Calculated properties

We ran revTPSS on a neutral Ag interstitial in rock-salt AgBr (space group Fm-3m) (32-atom cell, Ag-rich) (remark: doubtful: it includes the strain energy of another functional's geometry) and found that its ΔE_f is 1.65 eV.
We ran PBEsol on a Pt-on-Ir substitution (Pt(Ir)) in LiIr (space group P-6m2, no. 187) (1 in 18) and found that its cell length a is 2.641 Å, its cell length c is 4.355 Å, its mean dopant–neighbour distance over the 12 closest atoms is 2.657 Å and its ΔV_atom/V_atom is 0.092 %.